[r²SCAN+D3(BJ)] AlSe [P6₃mc], ultrathin sheet, 2 layers: ionization energy = 5.79 eV